| Crystal | Space group | System | Theory | DOS within ~0.2 eV of E_F [states/eV per atom] |
|---|---|---|---|---|
| BiAs3 (bismuth arsenide) | No. 166 | (0001) surface plane, film 11.0 angstroms in thickness | v2-sregTM | 0.165 |